Compound; Space group; Case; Functional; Remark; Result; measured
Mg3AlHf12C4N12; Im-3m, cubic; -; DFT (r2SCAN); -; "modulus of rigidity 198 GPa; elastic modulus (E) 471 GPa"; -
Ba15SrBi8Al8O48; F-43m, cubic; wavelength: 580, thickness: 500, diameter: 5, bias: 0, gap: HSE06, bands: semilocal, electron mobility: 260; a device simulation on DFT inputs; with an input set by hand; electron mobility in the photodiode 260.0 cm²/(V s); -
YTc3Si2; Amm2, orthorhombic; spin polarisation off; r2SCAN+rVV10; -; E_f -0.5 eV atom⁻¹; -
γ-TiCu(110) slab; -; -; DFT (r2SCAN); -; surface energy γ 2.0 J/m²; -
InAlSb2; I-42d; carriers: holes; full matrix elements in PBEsol, on HSE06's bands; -; μp (full-matrix-element calculation) 500 cm²/(V s); -
Li2MgSi; F-43m, cubic; -; hybrid DFT (HSE06); -; theoretical lowest direct bandgap 2.58 eV; -
Pt2SnSiSe2; P21; -; r2SCAN+rVV10; -; "ρ_calc 10.02 g/cm^3; energy above the lowest-energy combination of other phases 40 meV atom⁻¹; cohesion energy 4.98 eV atom⁻¹"; -
NiAlBO4(010) slab; Pnma, orthorhombic; -; r2SCAN+U; -; ionization potential 5.3 eV; -
VN; R3m; -; DFT (r2SCAN); -; E_f -1.3 eV atom⁻¹; VN (face centred cubic, Fm-3m): formation enthalpy -218 kJ/mol
Ag2MgGeTe4; I-42m; temperature: 600, bands: hse06, carriers: electrons, doping: 19; AMSET without the carriers' screening of phonons (r2SCAN's bands fitted to HSE06's, with spin-orbit coupling); -; n-type Seebeck coefficient S (10¹⁹ cm⁻³, 600 K, AMSET) -213 μV/K; -
ZnCo2Se4; Fd-3m; (110) surface, no spin; r2SCAN+rVV10; may be polar; surface energy γ 1.0 J/m²; -
Sc3SeS3; Cm, monoclinic; -; DFT (r2SCAN); -; volume per atom 21 Å3/atom; -
Sr5BiS2F9; P4mm; -; HSE06 with spin-orbit coupling; -; "HSE06 spin-splitting energy ΔE at the CBM 109 meV; HSE06 linear spin-splitting constant α_CBM 2.04 eV Å; relative weight of the Rashba component in the HSE06 conduction-band-edge spin texture 23 %; HSE06 single-axis weight of the spin polarisation at the bottom of the conduction band 92 %; overall single-axis fraction of the CBM spin texture (HSE06) 50 %; HSE06 VBM valley splitting 0.000 meV"; -
CaGaC3; P6/mmm; -; DFT (r2SCAN); -; incompressibility 116 GPa; -
YZrRu(010) slab; Pnma, orthorhombic; -; DFT (PBEsol); -; surface energy γ 1.6 J/m²; -
Sc3TiTa2; P4mm, tetragonal; -; r2SCAN, from the Fermi surface; -; directionally averaged Drude plasma energy 3.03 eV; -
chalcopyrite CdGeP2; -; -; an optimally tuned hybrid (PBE-based, with a spin-orbit correction); -; theoretical direct–fundamental bandgap difference (optimally tuned hybrid functional) 0.00 eV; -
LiLu2AgMg8S12; C2, monoclinic; -; DFT (r2SCAN); -; net magnetic moment μ 0.0 μ_B/atom; -
YTa2O5N; Pna21, orthorhombic; -; HSE06, on the structure from HSEsol; -; high-frequency dielectric constant (HSE06) 4.99; -
Rh2WO6; P312, trigonal; -; r2SCAN+U; -; volume per atom 11 Å3/atom; -
Sn(NH3)BrCl; P1; -; rev-vdW-DF2; -; "ρ_calc 3.29 g/cm^3; energy above the lowest-energy combination of other phases -5 meV atom⁻¹"; -
Ta5W2Mo2B2; Cmmm, orthorhombic; -; DFT (r2SCAN); -; net magnetic moment μ 0.0 μ_B/atom; -
ordered Sb2Se2.5S0.5; R-3m, rhombohedral; -; r2SCAN+rVV10; -; theoretical band gap 0.1 eV; -
ordered Mg0.125Cd0.875Te2; P-4, tetragonal; -; r2SCAN+rVV10; -; "ρ_calc 5.94 g/cm^3; energy above the lowest-energy combination of other phases 77 meV atom⁻¹; cohesion energy 2.43 eV atom⁻¹"; -